DFT results

crystal, theory, remark, result
dissociation of adsorbed BF2 into adsorbed BF and F on Rh(100), harmonic transition-state theory on optB88-vdW//rev-vdW-DF2, the same calculation in rev-vdW-DF2 missed its lab check on barriers, "200 °C forward rate constant, log10(k/s⁻¹) 4.4; 300 °C forward rate constant, log10(k/s⁻¹) 5.8; 400 °C forward rate constant, log10(k/s⁻¹) 6.7; log10 k_b (s⁻¹ per site, unit coverages) at 300 °C 7.7"
reaction Mo(CH2CHCH2)Cp(CO)2* + O* → Mo(CH2CCH2)Cp(CO)2* + OH* on Mo(321), harmonic transition-state theory on rev-vdW-DF2, "this method missed its lab check on barriers; an adsorbate's ring lies on the surface, and has nearly left its metal; the barrier may be far too high, as the path may not begin at the reactant's lowest pose; only an estimate, as no saddle converged", log10 of the forward reaction rate per site in s⁻¹ at unit coverages and 200 °C -4.6; log10 of the forward reaction rate per site in s⁻¹ at unit coverages and 300 °C -1.3; log10 of the forward reaction rate per site in s⁻¹ at unit coverages and 400 °C 1.0
surface dissociation step SiClF3* + * → SiF3* + Cl* on Si/Ti-terminated Ti5Si3(0001), harmonic transition-state theory on r²SCAN+rVV10//rev-vdW-DF2, "the same calculation in rev-vdW-DF2 missed its lab check on barriers; run without spin, with rev-vdW-DF2's change with spin added; the program warned about an electronic state", "200 °C forward rate constant, log10(k/s⁻¹) 6.9; 300 °C forward rate constant, log10(k/s⁻¹) 8.0; 400 °C forward rate constant, log10(k/s⁻¹) 8.8; log10 k_b (s⁻¹ per site, unit coverages) at 300 °C -8.4; log10 of the reaction probability per incident gas molecule at 300 °C 0.0"
I abstraction from adsorbed SiIOC(CH3)(CHC(CH3)(O)) to give adsorbed SiOC(CH3)(CHC(CH3)(O)) and adsorbed I on the Ni/Si-terminated NiSi(010) surface (axes b < a < c), harmonic transition-state theory on rev-vdW-DF2, this method missed its lab check on barriers; the saddle has no imaginary mode on a rigid slab, "200 °C forward rate constant, log10(k/s⁻¹) 5.1; 300 °C forward rate constant, log10(k/s⁻¹) 6.5; 400 °C forward rate constant, log10(k/s⁻¹) 7.5; log10 k_b (s⁻¹ per site, unit coverages) at 300 °C 6.1"